DFT results

When Cs₃AuGe₄ in Pmmn is calculated with r2SCAN+rVV10, for its lowest face, the γs is 0.30 J/m² and the ionization potential of the surface is 1.14 eV. We ran r2SCAN+rVV10, for its lowest face on ZnSnBiAs in R3m and found that its γs is 0.47 J/m² and its Φ is 4.75 eV. Experimentally, Y5Si3 (P63/mcm) has a work function of 3.5 eV. When Mn5Si3-type Y₅Si₃ is calculated with r2SCAN, for its lowest face, the γs is 1.18 J/m² and the Φ is 3.39 eV. We ran r2SCAN, for its lowest face on Na₄F₃ in R-3m and found that its γs is 0.27 J/m² and its Φ is 1.91 eV.